Simulation summary

formula & case & theory & remark & binding energy of H relative to interstitial H at 5.3 Å into the amorphous In$_{3}$GaZn$_{2}$O$_{8}$, positive for bound, E$_{F}$ at the a-In$_{3}$GaZn$_{2}$O$_{8}$ midgap [eV] & binding energy relative to interstitial H 5.3 Å into amorphous In$_{3}$GaZn$_{2}$O$_{8}$, bound positive, Fermi level at the amorphous In$_{3}$GaZn$_{2}$O$_{8}$ conduction band edge [eV] \\
\hline
substitutional Mg on an In site with added H near the amorphous Al$_{2}$O$_{3}$/amorphous In$_{3}$GaZn$_{2}$O$_{8}$ interface & in the amorphous In$_{3}$GaZn$_{2}$O$_{8}$, 2.4 Å away from interface 1 & DFT (r2SCAN) & one site in one model; not checked against measurements & 0.37 & 0.37 \\